Simulation summary

## ZrPdGeSi [Pmn21, no. 31]
PET-MAD-S 1.6 (machine-learned potential) results
energy of formation: -0.56 eV per atom

## InGa2AlSb2As2 [Amm2]
HSE06 results
energy of formation: -0.32 eV per atom

## ScGa4AlP6 [P3m1, no. 156]
PBEsol results
energy of formation: -0.50 eV per atom

## Cu3Ir4Pb2 [P-3m1, no. 164]
PBEsol results
energy of formation: 0.43 eV per atom

## PtN2O2 [R-3m, no. 166]
BEEF-vdW results
energy of formation: -0.28 eV per atom

## BaPdAlGa [R3m, no. 160]
HSE06 results
remark: doubtful: it includes the strain energy of another functional's geometry
energy of formation: -0.63 eV per atom

## Ni2PtSe6 [R-3, no. 148]
LDA results
remark: doubtful: it includes the strain energy of another functional's geometry
energy of formation: -0.35 eV per atom

## HfTaGe4 [C2/m, no. 12]
PBEsol results
energy of formation: -0.31 eV per atom

## TiSi4C5 [P3m1]
PBEsol results
energy of formation: -0.19 eV per atom

## LiRuO3 [P21/m, no. 11]
MACE-MPA-0 (machine-learned potential) results
remark: doubtful: it relaxed to a cell whose proportions differ from the given one's by over 8%
energy of formation: -1.36 eV per atom

## ordered Ca0.2Ba0.8Se0.6S0.4 [Cm, no. 8]
LDA results
remark: doubtful: it includes the strain energy of another functional's geometry
energy of formation: -2.10 eV per atom

## Mg2Zn2Se3Te [Cm]
WC results
remark: doubtful: it includes the strain energy of another functional's geometry
energy of formation: -0.81 eV per atom

## NiAl2 [Cmmm, no. 65]
PBEsol results
energy of formation: -0.34 eV per atom

## Ag5Sn [C2, no. 5]
r2SCAN results
energy of formation: 0.01 eV per atom

## SrSc2In3 [P4/mmm, no. 123]
r2SCAN results
energy of formation: -0.52 eV per atom

## ordered Hf0.5Zr0.5Sb0.5P0.5 [R3m, no. 160]
r2SCAN results
energy of formation: -1.16 eV per atom

## AuAlSe2O8 [C2/m, no. 12]
r2SCAN+D3(BJ) results
remark: doubtful: it includes the strain energy of another functional's geometry
energy of formation: -1.06 eV per atom

## Ca2Bi3 [Immm]
HSE06 results
energy of formation: -0.68 eV per atom

## ordered CdAl0.75Ga0.25AsO [P1, no. 1]
r2SCAN+D3(BJ)-ATM results
remark: doubtful: it includes the strain energy of another functional's geometry
energy of formation: -1.03 eV per atom

## Nb6IrRh [Pm-3, no. 200]
HSE06 results
remark: doubtful: it includes the strain energy of another functional's geometry
energy of formation: -0.50 eV per atom

## K2SrMgP2 [P-4m2, no. 115]
r2SCAN results
energy of formation: -0.76 eV per atom

## Ir2Cu5 [C2/m, no. 12]
PBEsol results
energy of formation: 0.15 eV per atom

## ordered NbSe1.25S0.25Te0.5 [P1, no. 1]
HSE06+D3(BJ) results
energy of formation: -0.90 eV per atom

## Mg6SnS8 [Fm-3m, no. 225]
TM results
energy of formation: -1.37 eV per atom

## ordered AlAs0.6Sb0.4 [R3m, no. 160]
PBEsol results
energy of formation: -0.27 eV per atom

## Cr3N [P6322, no. 182]
MS-B86bl results
energy of formation: 0.01 eV per atom

## Fr2Na3Br2Cl3 [Cm, no. 8]
OFR2 results
energy of formation: -1.89 eV per atom

## Li2YSbSe4 [P2/m, no. 10]
PET-OMAD-S (machine-learned potential) results
energy of formation: -1.18 eV per atom

## FeNiSi2 [P4/mmm, no. 123]
PBEsol results
energy of formation: -0.46 eV per atom

## Ga5P2Sb3 [I-4m2]
r2SCAN results
energy of formation: -0.28 eV per atom

## ordered HfSn0.5Si0.5O4 [Cmm2, no. 35]
PBEsol results
energy of formation: -2.78 eV per atom

## MnFe2Ge3 [Cmmm, no. 65]
PBEsol results
energy of formation: -0.20 eV per atom